DFT results

Calculations on Si on C's site next to vanadium (V, which isn't a vacancy) on Si's site in 4H-SiC (P63mc) (4H polytype, charge 0, spin 1/2, on the quasi-cubic site of C and the quasi-cubic site of Si, about C1 symmetry, nucleus: Si with 3 Si at 2.18 to 2.19 Å and 1 V at 2.28 Å, part of the defect, 2.28 Å from the atom with the most spin) with HSE06 yield a net spin on the atom (in its Voronoi cell) of -0.014 electrons, a net s spin on the atom (in its PAW sphere) of -0.005 electrons, a net p spin on the atom (in its PAW sphere) of -0.014 electrons and a net d spin on the atom (in its PAW sphere) of 0.005 electrons. Calculations on an O atom (of a hydroxyl; neighbours In at 2.15 Å (which has 5 O), Zn at 2.30 Å (5 O), In at 2.42 Å (5 O); H at 0.974 Å; 0.97 Å from the defect) at interstitial H (charge +1; as a hydroxyl; nearest metals Zn at 2.6 Å, In at 2.6 Å, In at 2.7 Å, Zn at 2.9 Å and Ga at 3.2 Å) in non-crystalline InGaZnO4 formed by cooling at 270 kelvin per picosecond with r2SCAN with a full core hole (remark: such values missed their lab check; a learned potential made the glass; includes a lasting rearrangement of the glass) yield a shift of the onset of the O K-edge absorption (relative to the same atom without the defect) of 1.61 eV and a shift of the centroid of the O K-edge absorption (relative to the same atom without the defect) of 0.61 eV. Calculations on an O atom (bonded to 2 Ga and 1 Zn at 1.85 to 1.92 Å) in non-crystalline Ga-Zn oxide of metal composition Ga:Zn = 1:1 (undefected host, quenched structure no. 4) with r²SCAN (remark: such values missed their lab check; a learned potential made the glass) yield a quadrupole coupling C_Q of ¹⁷O of 5.93 MHz and a field-gradient asymmetry η of 0.03. With HSE06, we obtain for the Al–Al complex (Al_Hf–Al_Hf) in hafnium dioxide (#29) (charge -1, spin 1/2, about C1 symmetry, nucleus: O with 1 Al at 1.86 Å and 1 Hf at 2.20 Å, with the most spin) (remark: this charge is never the stable one; the electron may be partly the host's own) an isotropic ¹⁷O hyperfine coupling a of -48.3 MHz, an axial ¹⁷O hyperfine coupling b (A∥ = a + 2b) of -113 MHz, a quadrupole coupling eQVzz/h of ¹⁷O of -12.0 MHz, a field-gradient asymmetry η of 0.50, a net spin on the atom (in its Voronoi cell) of 0.729 electrons and a net s spin on the atom (in its PAW sphere) of 0.011 electrons.